Calculated properties

Calculations on ordered Ta0.5Nb0.5Ir3 (#123) with r2SCAN yield a mean Bader effective charge Q_B of Ta of 1.79 e, a mean Bader effective charge Q_B of Nb of 1.68 e and a mean Bader effective charge Q_B of Ir of -0.58 e.